{"formula": "RbMgAlS3", "sg": "#63", "xc": "r2SCAN meta-GGA", "average QTAIM charge of Rb [e]": 0.84, "average QTAIM charge of Mg [e]": 1.71, "average QTAIM charge of Al [e]": 2.34, "average QTAIM charge of S [e]": -1.63}
{"formula": "InSnAsSe", "sg": "#156", "xc": "r2SCAN+rVV10", "electron effective mass in the ab plane [m₀]": 0.20, "electron effective mass me* along the c direction [m₀]": 0.080}
{"formula": "C13H16N2O4", "sg": "#2", "xc": "r2SCAN+rVV10", "average QTAIM charge of C [e]": 0.37, "average QTAIM charge of H [e]": 0.08, "average QTAIM charge of O [e]": -1.19, "average QTAIM charge of N [e]": -0.70}
{"formula": "Mg3Bi", "sg": "#194", "xc": "r2SCAN meta-GGA", "Fermi-level density of states [per eV per atom]": 0.40}
{"formula": "Rb2MnBr2Cl2", "sg": "Immm", "xc": "r2SCAN+U+rVV10 shifted to the HSE06 gap", "refractive index for 589 nm light polarised parallel to the a-axis": 1.77, "real part of the refractive index for E ∥ b at 589 nm": 1.74, "refractive index along the c axis at 589 nm": 1.74}
{"formula": "SrLaMnRuO6", "sg": "#7", "xc": "r2SCAN+U shifted to the HSE06 gap", "calculated optical absorption onset relative to Eg [eV]": 0.02, "energy at which direct absorption first reaches 10 per micrometre [eV]": 1.19, "direct contribution to the absorption coefficient at 589 nm [per μm]": 9.6, "theoretical maximum power conversion efficiency of a 0.5 μm thick solar cell from direct absorption [%]": 30.2}
{"formula": "Zr6RhPt", "sg": "#148", "xc": "r2SCAN meta-GGA", "spectral position of the reflectivity minimum [nm]": 660, "dip reflectivity R_dip [%]": 63}
{"formula": "Ag5CuBr8", "sg": "#82", "xc": "r2SCAN+U+rVV10", "minimum Cu–Br interatomic distance [angstrom]": 2.45, "minimum Ag–Br interatomic distance [angstrom]": 2.70}
{"formula": "V3(P2S6)2", "sg": "#5", "xc": "r2SCAN+rVV10", "V/N [Å³/atom]": 20.2}
{"formula": "Li2NpO4", "sg": "#74", "xc": "HSE06 hybrid DFT", "calculated electronic band gap [eV]": 3.46}
{"formula": "Ta2O5", "sg": "Pbam", "xc": "r2SCAN meta-GGA", "principal component of the electric field gradient at the tantalum site [×10²¹ V/m²]": 28.8, "asymmetry parameter of the electric field gradient at Ta": 0.10, "magnitude of CQ(Ta) [MHz]": 2204, "highest NQR transition frequency for Ta [MHz]": 472}
{"formula": "ZnSO4·4H2O", "sg": "P21/c", "xc": "r2SCAN+rVV10", "hole effective mass at 4° from the c* axis [m₀]": 10, "hole effective mass at 4 degrees from the crystallographic a direction [m₀]": 21, "hole eff. mass (b direction) [m₀]": 24}
{"formula": "Sr2Pt4Ga3Sn", "sg": "P-4m2", "xc": "r2SCAN meta-GGA", "unscreened free-carrier plasma energy ħω_p [eV]": 4.44, "minimum unscreened plasma energy over polarizations [eV]": 2.83, "lowest plasmon excitation energy [eV]": 12.75, "plasmonic quality factor −ε1/ε2 at 633 nm": 0.63, "solar energy absorption of an opaque layer [%]": 33, "daylight transmission at 10 nm thickness [%]": 32}
{"formula": "In2SiSeS2", "sg": "#2", "xc": "HSE06 hybrid DFT", "calculated smallest direct band-gap energy Eg,dir [eV]": 2.02, "calculated Eg^SOC [eV]": 1.68}
{"formula": "Cs3U3SnSe8", "sg": "#166", "xc": "r2SCAN+rVV10", "density of states at the Fermi level with spin-orbit coupling [per eV per atom]": 0.32}
{"formula": "Y4PdIn3", "sg": "#123", "xc": "r2SCAN meta-GGA", "ωp [eV]": 3.73, "square root of the mean-square Fermi velocity [×10⁵ m/s]": 5.24, "product of electrical resistivity ρ and carrier mean free path λ [×10⁻¹⁶ Ω m²]": 19.8, "smallest intraband plasma frequency [eV]": 2.90, "largest principal value of ωp [eV]": 4.08, "resistivity–mean free path product along the best axis [×10⁻¹⁶ Ω m²]": 17.0}